When an O atom (bonded to 1 In, 2 Ga and 1 Zn; 2.96 Å from the defect) at an O vacancy (charge +2; the missing O was bonded to 1 In, 1 Ga and 1 Zn; nearest metals In at 2.6 Å, Zn at 2.7 Å, Zn at 2.8 Å, Ga at 2.9 Å and In at 3.1 Å) in amorphous InGaZnO4 (cooled at 270 K/ps) is calculated with LAK on r2SCAN geometries (remark: such values missed their lab check; a learned potential made the glass; includes a lasting rearrangement of the glass), the ¹⁷O C_Q is -2.38 MHz.
We ran r2SCAN ΔSCF on r2SCAN+rVV10 geometries on a C atom (in C4H10Al; bonded to 2 H, C and Al; C-C 1.54 Å, C-Al 1.97 Å) of the adsorbed product of the step O-H* + AlEt3 → O-AlEt2* + C2H6 on silanol-terminated SiO$_{2}$ (α-cristobalite, (101) face) with 4.9 single ≡Si–OH sites per nm² (coverage = 0.61/nm2) (remark: not checked against measurements; the product may have lower forms) and found that its core-level shift (CLS) of C 1s relative to carbon bonded to 2 H, one C and one Al in the free AlEt3 molecule is -0.41 eV, its initial-state part of the C 1s shift (relative to C bonded to 2 H, C and Al in gaseous AlEt3) is 0.16 eV and its final-state (screening) part of the C 1s shift (relative to C bonded to 2 H, C and Al in gaseous AlEt3) is -0.57 eV.